Simulation summary

a mean-field microkinetic model on r²SCAN+rVV10//rev-vdW-DF2 (worse than guessing on published processes) run on IrCl3/AlH3(N(CH3)3) thermal ALD process for Ir on Ir(111), doses: 10 Pa for 2 s then 100 Pa for 10 s, with 5 s purges (remark: this model missed its lab check; some by-products' volatility is assumed; unlimited, CVD-like growth from an endless supply of gas, off the film's composition, with solid C favoured; the co-reactant alone keeps depositing its own metal; the outcome rests on a by-product's vapour pressure, which is very unsure; the cycles swing, perhaps falsely, and their mean is taken) finished: net growth per cycle of iridium at a deposition temperature of 300 °C = 1.7 atoms/nm²
a mean-field microkinetic model on r²SCAN+rVV10//rev-vdW-DF2 (worse than guessing on published processes) run on thermally activated ALD of IrSi using IrH(PF3)4/SiH2I2 cycles on IrSi(011) terminated by silicon (cell edges b < a < c), doses: 10 Pa for 2 s then 100 Pa for 10 s, with 5 s purges (remark: this model missed its lab check; growth from the precursor alone may be false; saturation is unsure, as dense layers rebuild the surface; no growth of IrSi; that may be false, as this functional puts deposition too far uphill; not yet steady) finished: net growth per cycle of iridium at a deposition temperature of 100 °C = 0.00 atoms/nm², net growth per cycle of silicon at a deposition temperature of 100 °C = 0.00 atoms/nm²